First-principles data

Ta<sub>3</sub>N<sub>5</sub> with an amorphous structure, one He atom, at one cell's bottleneck, in a ring of 5 Ta and 5 N atoms, centred 1.91 Å from the nearest atom of the undisturbed glass, closest contact He to Ta 2.10 Å; r2SCAN+rVV10 (remark: not checked against measurements; a learned potential made the glass; bonds of the glass change); permeation barrier (highest point on the lowest-barrier path through the glass, relative to the free gas): 1.59 eV; overall diffusion barrier along the optimal minimum-energy path (MEP) through the glass, referenced to the lowest-energy site: 1.60 eV; zero-point vibrational energy correction to the permeation barrier height: 0.07 eV
amorphous Sc2O3, one Kr atom; PBE0-D3(BJ) on r2SCAN+rVV10 geometries (remark: not checked against measurements; a learned potential made the glass; in some cells a lower path may be missing, or counted from a lower form of the glass, or one of the path's saddles is unconfirmed, so the barrier may be too low); permeation energy barrier ΔE<sub>perm</sub> (top of the easiest pathway through the glass, with the free gas as zero), median value for 5 cells: 5.78 eV; migration barrier from the lowest-energy site to the highest saddle point on the most favorable path through the glass, median across 5 simulation cells: 3.00 eV
hydrogenated amorphous silicon carbon nitride (SiCN:H) with 21 at.% H (model composition Si<sub>46</sub>N<sub>32</sub>C<sub>26</sub>H<sub>28</sub>), one CH4 molecule, at one cell's bottleneck, in a ring of 10 Si, 6 C and 4 N atoms, centred 1.82 Å from the nearest atom of the undisturbed glass, closest contact H to H 1.73 Å; r2SCAN+rVV10 (remark: not checked against measurements; the glass is a bond-switching model; for the intact gas, which may also react with the glass); permeation barrier (highest point on the lowest-barrier path through the glass, relative to the free gas): 0.99 eV; zero-point vibrational energy correction to the permeation barrier height: 0.12 eV